First-principles data

formula & symmetry & case & theory & remark & E_f [eV/atom] \\
\hline
CdHgSe₃TeZn₂ & Cm, no. 8 & - & DFT-HSE06 & - & -0.63 \\
H₄Li₄OS₃ & Pm, no. 6 & - & DFT-HSE06 & - & -1.01 \\
Pt8PdAl2 & C2/m & - & DFT-HSE06 & doubtful: it includes the strain energy of another functional's geometry & -0.59 \\
NaCd2InS4 & I-42m & - & DFT (LDA) & doubtful: it includes the strain energy of another functional's geometry & -0.79 \\
CoPt₄ & I4/m, no. 87 & - & DFT-PBEsol & - & -0.03 \\
rhombohedral chromium(III) chloride & R3̄, no. 148 & free-standing 2D crystal, 1 layer & r²SCAN+rVV10 & - & -1.51 \\
Bi₄GeO₁₀Si & Cm, no. 8 & - & DFT-PBEsol & - & -1.72 \\
CaFeSn₃ & I4mm, no. 107 & - & SCAN+rVV10 & doubtful: it includes the strain energy of another functional's geometry & -0.21 \\
As₃Ga₆P₂Sb & Pmm2, no. 25 & - & DFT-r2SCAN & - & -0.42 \\
Ga₂Ni₂Sr & P4/nmm, no. 129 & - & DFT-HSE06 & doubtful: it includes the strain energy of another functional's geometry & -0.38 \\
Y2Ge2O7 & P43212 & - & SevenNet-0+D3(BJ) (machine-learned potential) & - & -2.72 \\
CNTa₄ & C2/m, no. 12 & - & DFT-HSE06 & doubtful: it includes the strain energy of another functional's geometry & -0.87 \\
Pd2Au5Zn & Pbam & - & DFT-HSE06 & - & -0.24 \\
Cs₄IrO₃S & Cm, no. 8 & - & DFT-r2SCAN & - & -1.22 \\
Be4CdTe5 & I-4m2 & - & DFT-r2SCAN & - & -0.45 \\
Cs₅Na₃Te₈ & Cm, no. 8 & - & DFT-r2SCAN & doubtful: it includes the strain energy of another functional's geometry & -0.94 \\